At the r²SCAN+rVV10 level, AgTlO2 (space group R-3m) shows a shear modulus of 16 GPa and a Young's modulus of 46 GPa.
According to r²SCAN, WInO4 (space group P2/c) has an energy of formation of -2.05 eV/atom.
At the PBEsol level, Ti7Te (space group Fm-3m) shows a volume of 16.8 Å³/atom.
According to r²SCAN+rVV10, the (010) surface of ZrSnF6 (space group P2/c) has an ionization energy of 6.45 eV.
According to HSE06, as a correction to r²SCAN+rVV10, the (110) facet of chalcopyrite copper indium telluride (atoms: as cut) has an ionisation energy by HSE06 of 4.89 eV and an electron affinity by HSE06 of 3.68 eV.
According to r²SCAN, CoHf2Si2 (space group C2/m) has an elongation of the equilibrium shape of 1.06, a flatness of the equilibrium shape of 1.05, a share of the equilibrium shape on its main form of face of 19 %, a mean surface energy of the equilibrium shape of 2.23 J/m², a formation energy of a 5 nm particle of -0.571 eV per atom and a sphericity of the equilibrium shape of 0.95.
At the r²SCAN level, ZnCu4Pt3 (space group Immm) shows an energy of formation of -0.26 eV/atom.
According to r²SCAN, the (010) facet of SnNb3C (space group Cmcm) has a surface energy of 1.79 J/m2.